First-principles data

rearranged form of amorphous SiO2 with F, one impact of a neutral 5 eV Cl atom, incident along the normal, aimed at a point 0.1 Å from the highest Si atom, on a line that passes 0.89 Å from F 0.8 Å above the top and 0.10 Å from Si 0.4 Å below the top, slab at 0 K; r2SCAN molecular dynamics (remark: not checked against measurements; one trajectory, not a mean; a learned potential made the glass); E<sub>kin</sub>(reflected Cl) 0.89 eV; final-to-initial energy ratio of scattered Cl 17.7 %; θ<sub>f</sub> (scattered Cl, from normal) 24 deg; deflection angle of the reflected Cl from its incoming direction 156 deg
gas-phase dissociation ZnCl2(AsH3)⁺ (in loosely held pieces) → ZnCl2 + AsH3⁺; ωB97M-V//ωB97X-D3(BJ) (remark: not checked against measurements; DFT may falsely share the charge between the ion's pieces); ΔE of dissociation at 0 K 0.57 eV
alpha-Al<sub>2</sub>O<sub>3</sub>, pair made of Mg on the Al site and an O-site vacancy, charge 0, spin 1/2, about C1 symmetry, nucleus: O with 4 Al at 1.87 to 1.98 Å, 3.26 Å from the atom with the most spin; HSE; ¹⁷O A-tensor eigenvalue of smallest magnitude -25.5 MHz; oxygen-17 hyperfine interaction tensor eigenvalue with the middle absolute value -25.6 MHz; principal component of A(¹⁷O) with the largest absolute value -42.0 MHz; core-polarization contribution to the ¹⁷O isotropic hyperfine coupling constant 3.84 MHz
wurtzite AlN with In on 16.7% of the cation sites, (0001) film at -3% biaxial strain, one quasi-random Al40In8N48 cell; GGA-PBEsol (remark: not checked against measurements); a-axis length 3.083 Å; lattice constant c 5.202 Å
a-Si<sub>3</sub>N<sub>4</sub> surface (4.3 NH<sub>2</sub> nm⁻², 4.3 NH nm⁻²), band of the bend of NH bonded to two Si (the highest in wavenumber of 3 such; one mode per cell), 1.2 nm² cell; rev-vdW-DF2 (remark: such values missed their lab check in r2SCAN+rVV10; one small patch, and a learned potential made the glass); vibrational frequency in the harmonic approximation 1162 1/cm
monoclinic HfO<sub>2</sub>, Co at an interstitial site, in its lowest form at each charge; HSE (remark: the supercell may bias an open shell's anisotropy; not checked against measurements); ΔE<sub>form</sub> at ε<sub>vol</sub> = -1.5% (hydrostatic), q = +1, E<sub>F</sub> at VBM 113 meV; ΔE<sub>form</sub> at ε<sub>vol</sub> = +1.5% (hydrostatic), q = +1, E<sub>F</sub> at VBM -122 meV; formation energy at -2% (001) biaxial strain relative to the unstrained crystal, charge state +1, Fermi level at the valence band maximum 172 meV; formation energy at +2% (001) biaxial strain relative to the unstrained crystal, charge state +1, Fermi level at the valence band maximum -193 meV; ΔE<sub>f</sub> (q = +1, E<sub>F</sub> = E<sub>VBM</sub>) at -1% strain under uniaxial stress along [100] 24 meV; ΔE<sub>f</sub> (q = +1, E<sub>F</sub> = E<sub>VBM</sub>) at +1% strain under uniaxial stress along [100] -27 meV
Rh1 Sn1 in P2<sub>1</sub>3, cubic, r2SCAN structure; LAK + Boltzmann transport with a constant relaxation time (remark: the same calculation in r2SCAN missed its lab check on Hall coefficients for a constant mean free path; the mean Hall coefficient's sign depends on the scattering that is assumed); ordinary low-field Hall coefficient R<sub>H</sub> at 295 K (negative for electrons) 7.13 ×10⁻¹⁰ m³/C
a 6-atom Cu cluster on monolayer WS2, lowest form found, unreacted with the surface; r2SCAN+rVV10 (remark: this method missed its lab check); binding energy per atom relative to isolated adatoms (positive = bound) 1.15 eV; detachment energy of one atom to an isolated adatom 1.94 eV; E/atom above the bulk metal 1.54 eV; mean adsorption energy per atom relative to free atoms (positive = exothermic) 2.60 eV; energy cost of dividing into two surface-bound clusters with 4 and 2 atoms 2.56 eV; energy cost of dividing into two surface-bound clusters with 3 and 3 atoms 2.98 eV
Si(100)-(2×1) with H-Si-Si-H surface dimers (one H per dimer atom), reaction [C4H10O3P]* + Ru(tmm)(CO)3 → [C4H10O3P]Ru(tmm)(CO)2* + CO (Ru(tmm)(CO)3 = tricarbonyl(trimethylenemethane)ruthenium) at a full inhibitor layer of butylphosphonic acid (bound by BuPO3H2 + H* → PC4H10O3* + H2; 5.1 per nm²), 1.18 nm² cell; rev-vdW-DF2//r2SCAN+rVV10 (remark: not checked against measurements; from a constrained structure, not a true saddle); E<sub>TS</sub> − E(separated reactants) 5.79 eV; activation barrier from the adsorbed state 6.18 eV
surface reaction SiF* + H* → HF* + Si* on the Rh(111) surface; RPBE//rev-vdW-DF2; reaction barrier referenced to the separately adsorbed reactants 2.31 eV
alpha-GaN, Na on the Ga site, net spin 3 μB at charge +1 and 2 μB at charge 0; r²SCAN (remark: the spin is unsure; such barriers missed their lab check, and real ones can be far lower); classical hole-capture energy barrier from the crossing of the configuration-coordinate curves, initial charge 0 0.03 eV; Marcus barrier height for hole trapping at the defect with charge 0 0.03 eV
gaseous Pb(OH)2, name: dihydroxolead; ωB97M-V//ωB97X-D3(BJ); O 2p character of the vertically ionized orbital 60 %; Pb 6s character of the vertically ionized orbital 19 %; Pb 6p character of the vertically ionized orbital 16 %; rms radius of the hole orbital for vertical ionization 1.9 Å
low-density non-crystalline InGaZnO<sub>4</sub> (mass density 5.24 g/cm³), O atom (neighbours Ga at 1.91 Å (which has 4 O), Zn at 1.95 Å (4 O), In at 2.17 Å (5 O)), defect-free, quenched sample 1, 1 eV broadening, energy scale calibrated to ZnO's measured peak; LAK with a full core hole on r2SCAN geometries (remark: such values missed their lab check; a learned potential made the glass); X-ray absorption onset E<sub>onset</sub> at the O K edge (0.25 Mb criterion) 531.64 eV; normalized first moment of the O K-edge XAS spectrum over 528–548 eV 538.30 eV; O K-edge NEXAFS peak position (1st of 3) 533.2 eV; E<sub>peak</sub> (O K-edge XAS, 2nd of 3 peaks) 536.9 eV; O K-edge absorption peak energy (3rd of 3 peaks) 540.6 eV
clean Ru(0001) surface, C atom (bonded to 3 H and Si; one of 3 alike) of intact adsorbed SiMe3(OEt), coverage 0.99 per nm²; r2SCAN on r2SCAN+rVV10 geometries (remark: at best metastable, as a reacted form is lower; the hole is probably overscreened in this small cell; a charge-transfer final state, so the main line may lie higher); net Bader charge of the core-ionized carbon atom, core-hole charge included -1.41 e; Bader electrons gained by the adsorbate upon core-hole creation (overestimates the charge transfer) 0.52
clean Mo(110) surface, tetrakis(dimethylamido)hafnium adsorbed on a full inhibitor layer of acetylacetone (enol) (bound by Hacac → C5H7O2* + ½ H2; 3.3 per nm²), 1.54 nm² cell; transition-state theory on rev-vdW-DF2//r2SCAN+rVV10 (remark: not checked against measurements; with estimated vibrations); common logarithm of k<sub>des</sub> in s⁻¹ for the molecularly adsorbed species leaving intact at 150 °C 12.9
gas-phase dissociation GeMe2(NH2)2 → GeMe2(NH2) + NH2; PBE0-D3(BJ)//ωB97X-D3(BJ) (remark: not checked against measurements); D_0 3.59 eV
Ga<sub>2</sub>O<sub>3</sub> in the amorphous state, O atom (bonded to 3 Ga at 1.84 to 1.91 Å), defect-free, quenched sample 3; HSE06 on r2SCAN geometries (remark: such values missed their lab check; a learned potential made the glass); nuclear quadrupole coupling constant C_Q of ¹⁷O 6.73 MHz
amorphous oxide of Ga and Zn in the atomic ratio 5:1, Ga atom (neighbours O at 1.79, 1.79 and 1.83 Å; nearest metal Ga at 2.73 Å; 1.98 Å from the defect) at an O vacancy holding one H (charge 0; as H on metal; the missing O was bonded to 2 Ga and 1 Zn; nearest metals Ga at 1.8 Å, Ga at 2.0 Å, Zn at 2.4 Å, Ga at 3.1 Å and Ga at 3.1 Å); HSE06 on r2SCAN geometries (remark: a learned potential made the glass; this form is never the stable one in HSE06); spin-up minus spin-down s-electron count in the atomic PAW sphere 0.030 electrons; p contribution to the atom's net spin in its projector augmented-wave (PAW) sphere 0.081 electrons; n<sub>d</sub>↑ − n<sub>d</sub>↓ in the atom's PAW sphere 0.021 electrons
gaseous HfEtCl3, name: trichloro(ethyl)hafnium; ωB97M-V without VV10//ωB97X-D3(BJ) (remark: not checked against measurements); static electronic polarizability (α<sub>xx</sub> + α<sub>yy</sub> + α<sub>zz</sub>)/3 15.8 Å³
amorphous In-Zn oxide (In:Zn = 1:1), O atom (bonded to 3 In and 1 Zn at 1.93 to 2.50 Å), defect-free, quenched sample 2; r2SCAN with semicore states (remark: such values missed their lab check; a learned potential made the glass); nuclear quadrupole coupling constant C_Q of ¹⁷O 2.75 MHz
gaseous CuI2, name: copper diiodide; PBE0-D3(BJ)//ωB97X-D3(BJ) (remark: not checked against measurements; the double hybrid and the other functionals disagree; includes a large, rough spin-orbit shift; a ground state's spin is unsure); adiabatic ionisation potential (AIP) 8.93 eV
In3AlAs4 in P-43m, Zr on In's site, an ordered alloy, with the pure elements as reservoirs; rev-vdW-DF2 with HSE06 band edges (remark: not checked against measurements); formation energy (E<sub>F</sub> = E<sub>g</sub>/2) -0.32 eV; q minimizing the formation energy E<sub>f</sub>(q) at E<sub>F</sub> = E<sub>g</sub>/2 above the VBM 1 e
isolated system of one neutral arsenic atom and one neutral cadmium atom, lowest electronic state found, relative to the separate atoms; scalar-relativistic LDA (remark: not checked against measurements); interaction potential at an internuclear distance of 0.3 Å 9649.1 eV; interaction potential at an internuclear distance of 0.35 Å 6476.7 eV; interaction potential at an internuclear distance of 0.4 Å 4566.8 eV; interaction potential at an internuclear distance of 0.45 Å 3248.8 eV; interaction potential at an internuclear distance of 0.5 Å 2311.3 eV; interaction potential at an internuclear distance of 0.6 Å 1262.4 eV
the gas-phase dissociative ionization e⁻ + LaCl2(NMe2) → LaCl2 + NMe2⁺ + 2 e⁻; B2GP-PLYP-D3(BJ)//ωB97X-D3(BJ) (remark: not checked against measurements; a ground state's spin is unsure; the ion is taken intact, though it has a lower isomer); thermochemical threshold at 0 K 12.53 eV
Si0.5Ge0.5(100), with OH on each dimer's Si and H on its Ge, on alternate sides of the row, (dimethylamino)trimethylsilane adsorbed, 1.22 nm² cell; transition-state theory on HSE06-D3(BJ)//r2SCAN+rVV10 (remark: not checked against measurements; one random arrangement of the alloy); Arrhenius activation energy of molecular desorption at 250 °C 0.81 eV; common logarithm of k<sub>des</sub> in s⁻¹ for the molecularly adsorbed species leaving intact at 150 °C 8.4; common logarithm of k<sub>des</sub> in s⁻¹ for the molecularly adsorbed species leaving intact at 250 °C 10.2; common logarithm of k<sub>des</sub> in s⁻¹ for the molecularly adsorbed species leaving intact at 350 °C 11.5; common logarithm of k<sub>des</sub> in s⁻¹ for the molecularly adsorbed species leaving intact at 450 °C 12.4
amorphous In-Ga-Zn oxide (In:Ga:Zn = 1:3:6), O atom (bonded to 1 Ga and 3 Zn; 3.59 Å from the defect) at an O vacancy (charge 0; the missing O was bonded to 1 In, 1 Ga and 2 Zn; nearest metals Ga at 1.7 Å, Zn at 1.7 Å, Zn at 1.9 Å, In at 2.8 Å and Ga at 3.5 Å); r²SCAN (remark: not checked against measurements; a learned potential made the glass; with the core hole its sign may differ); initial-state oxygen 1s core-electron binding energy minus its mean value in the film without defects 0.41 eV; initial-state O 1s core-level binding energy shift relative to the same atom in the defect-free structure -0.14 eV
gas-phase reaction CaBr2 → CaBr + Br; a collision-limit estimate on r2SCAN-D4//PBE0-D3(BJ) (remark: not checked against measurements); upper bound on log10(k∞/s⁻¹) at 200 °C -31.4; upper bound on log10(k∞/s⁻¹) at 300 °C -23.0; upper bound on log10(k∞/s⁻¹) at 400 °C -17.2
amorphous In-Ga-Zn-O (In:Ga:Zn = 3:2:1), Ga atom (with a share of the trapped electrons; neighbours O at 1.87, 1.91 and 1.93 Å; nearest metal In at 2.68 Å; 1.56 Å from the defect) at an O vacancy holding one H (charge -1; as H on metal; the missing O was bonded to 3 In and 1 Ga; nearest metals Ga at 1.6 Å, In at 1.7 Å, In at 2.3 Å, In at 2.5 Å and Ga at 3.7 Å); r2SCAN ΔSCF (remark: not checked against measurements; a learned potential made the glass; it may ionize in a larger cell; metals trap two of the electrons, and in HSE06 such forms are almost never as stable as charge +1; without the cell's charged background, about 0.2 eV higher per unit of positive charge); XPS chemical shift ΔE<sub>b</sub> of the Ga 2p level relative to its mean in the defect-free film -0.91 eV
the aqueous cleavage of the Nb-O bond of NbO(OH)2-ONbO(OH)2 (a cluster model of Nb2O5) by HCl, 3 further explicit waters, etchant at 1 mol/L, its parts already together, a path on which the metal first binds the new group; LC-ωPBE-D3(BJ)/SMD//B3LYP-D4 (remark: this method missed its lab check; includes the metal's uptake of water; the metal may hold too few waters; forms with a further bridge, which can be much lower, were left out); ΔG of the product complex vs. separated reactants (25 °C) -9.2 kJ/mol
t-phase Hf<sub>0.5</sub>Zr<sub>0.5</sub>O<sub>2</sub> (P42/nmc) with 6.25% Al (cation-site basis) and 1.56% compensating O vacancies (O-site basis), clamped to the polar phase's (111) plane at 0% biaxial strain, in its own lowest orientation, one quasi-random Hf15Zr15Al2O63 cell; r²SCAN (remark: the same calculation in r2SCAN+rVV10 missed its lab check; the tetragonal cell is distorted, and is tetragonal only on average); film energy relative to the polar orthorhombic phase (Pca2_1) film 15.4 meV per formula unit
gaseous HCOOMe, name: methyl formate; binary-encounter-Bethe (BEB) theory on Hartree-Fock orbitals with an ωB97M-V threshold; maximum total EI cross section 7.23 Å²
the gas-phase dissociation InBr3(NHMe2)⁻ → InBr3⁻ + HNMe2; ωB97M-V//ωB97X-D3(BJ) (remark: not checked against measurements); ΔE of dissociation at 0 K 0.52 eV